Simulation summary

With rev-vdW-DF2, we obtain for (CH3)2NNH2 adsorbed on a Ru(0001) slab already carrying 1.9 chd per nm² (1.59 nm² cell, chd: 1,3-cyclohexadiene) (remark: this method missed its lab check on clean surfaces; the clean surface's cell may differ in width) an E_ads − E_ads(clean surface), positive if weaker of 0.52 eV.